| Crystal | Case | Functional | Remark | Result |
|---|---|---|---|---|
| amorphous Al2O3 bearing 7.2 OH groups per square nanometer | C atom (bonded to 3 H and N; one of 4 alike) of intact adsorbed SiMe2(NMe2)2, adsorbate coverage of 0.90 per nm² | r2SCAN ΔSCF on r2SCAN+rVV10 geometries | its lab check passed, but had no case like this; one small patch, and a learned potential made the glass; the surface is metastable, as it has a lower form | C 1s XPS binding energy referred to the vacuum level of the surface before adsorption and calibrated to a single measured peak 291.23 eV |
| gaseous N,N'-diisopropylacetamidine (HiPr-amd) | C atom (bonded to 2 N and C), free molecule | r2SCAN ΔSCF on r2SCAN+rVV10 geometries | - | C 1s XPS binding energy on the vacuum scale with single-line experimental calibration 291.88 eV; C 1s XPS peak shift in binding energy, referenced to C with 4 bonded H neighbours in CH4 vapour 1.04 eV; initial-state contribution to the C 1s core-level shift relative to C bonded to 4 H in gas-phase CH4 2.25 eV; final-state contribution to the C 1s core-level shift relative to C bonded to 4 H in gas-phase CH4 -1.21 eV |
| Cu(111) (clean surface) | C atom (bonded to 3 C, and to Cu of the surface) of intact adsorbed benzaldehyde, adsorbate coverage of 1.14 per nm² | RPBE ΔSCF on r2SCAN+rVV10 geometries | its lab check passed, but had no case like this | carbon 1s electron binding energy below the Fermi level after calibration against a single experimental peak 284.54 eV |
| amorphous Si3N4 slab terminated by NH2 (4.3 nm⁻²) and NH (4.3 nm⁻²) | C atom (bonded to 3 H and N; C-N 1.48 Å; one of 7 alike) of intact adsorbed Hf(NMe2)4, adsorbate coverage of 0.86 per nm² | PBEsol ΔSCF on r2SCAN+rVV10 geometries | its lab check passed, but had no case like this; one small patch, and a learned potential made the glass; the surface is metastable, as it has a lower form; a bond of the surface opens | C 1s XPS binding energy referred to the vacuum level of the surface before adsorption and calibrated to a single measured peak 289.75 eV |
| silanol-terminated SiO2 (α-cristobalite, (101) face) with 4.9 single ≡Si–OH sites per nm² | C atom (in C8H12Ir; bonded to 2 H and 2 C; one of 4 alike) of the adsorbed product of the step O-H* + Ir(EtCp)(cod) → O-Ir(cod)* + EtCpH (cod = 1,5-cyclooctadiene), adsorbate coverage of 0.61 per nm² | r2SCAN ΔSCF on r2SCAN+rVV10 geometries | its lab check passed, but had no case like this; the product may have lower forms | C 1s XPS binding energy referred to the vacuum level of the surface before adsorption and calibrated to a single measured peak 290.19 eV |
| bare monoclinic HfO2(001) | C atom (bonded to 3 H and O) of intact adsorbed MeOH, coverage 0.95 per nm² | r2SCAN ΔSCF on r2SCAN+rVV10 geometries | its lab check passed, but had no case like this; the surface is metastable, as it has a lower form; at best metastable, as a reacted form is lower | C 1s XPS binding energy referred to the vacuum level of the surface before adsorption and calibrated to a single measured peak 292.52 eV |
| bare Rh(111) | C atom (in C2H5; bonded to 2 H and C, and to 2 Rh of the surface) of reacted ZnEt2 (split into C2H5Zn (on Rh) and C2H5 (on Rh)), coverage 1.01 per nm² | r2SCAN ΔSCF on r2SCAN+rVV10 geometries | its lab check passed, but had no case like this; other products may be lower | carbon 1s electron binding energy below the Fermi level after calibration against a single experimental peak 283.86 eV |
| O-covered Ir(111) (0.25 ML, fcc sites, 2×2) | C atom (bonded to O and Co; one of 6 alike) of intact adsorbed dicobalt hexacarbonyl tert-butylacetylene, adsorbate coverage of 0.98 per nm² | r2SCAN ΔSCF on r2SCAN+rVV10 geometries | its lab check passed, but had no case like this; at best metastable, as a reacted form is lower | carbon 1s electron binding energy below the Fermi level after calibration against a single experimental peak 286.53 eV |
| hydroxylated monoclinic ZrO2(-111) surface (4.5 bridging OH/nm²) | C atom (bonded to 3 H and C; one of 2 alike) of intact adsorbed iPrOH, adsorbate coverage of 0.75 per nm² | PBEsol ΔSCF on r2SCAN+rVV10 geometries | its lab check passed, but had no case like this; a bond of the surface opens | C 1s XPS binding energy referred to the vacuum level of the surface before adsorption and calibrated to a single measured peak 289.82 eV |
| gaseous tert-butylhydrazine (tBuNHNH2) | C atom (bonded to N and 3 C), free molecule | r2SCAN ΔSCF on r2SCAN+rVV10 geometries | - | C 1s XPS binding energy on the vacuum scale with single-line experimental calibration 291.23 eV; C 1s XPS peak shift in binding energy, referenced to C with 4 bonded H neighbours in CH4 vapour 0.39 eV; initial-state contribution to the C 1s core-level shift relative to C bonded to 4 H in gas-phase CH4 1.45 eV; final-state contribution to the C 1s core-level shift relative to C bonded to 4 H in gas-phase CH4 -1.06 eV |
| bare W(110) | C atom (bonded to H and 2 C, and to 2 W of the surface; one of 2 alike) of intact adsorbed (2,4-dimethylpentadienyl)(ethylcyclopentadienyl)ruthenium, coverage 0.88 per nm² | RPBE ΔSCF on r2SCAN+rVV10 geometries | its lab check passed, but had no case like this; partly dissociated, with a bond stretched by over 18% | carbon 1s electron binding energy below the Fermi level after calibration against a single experimental peak 284.39 eV |
| Mo(110) surface with a 1/2 ML (2×1) oxygen overlayer in threefold sites | C atom (bonded to 2 N, and to Mo of the surface) of intact adsorbed 1,3-dimethylimidazol-2-ylidene, adsorbate coverage of 0.89 per nm² | r2SCAN ΔSCF on r2SCAN+rVV10 geometries | its lab check passed, but had no case like this | carbon 1s electron binding energy below the Fermi level after calibration against a single experimental peak 285.60 eV |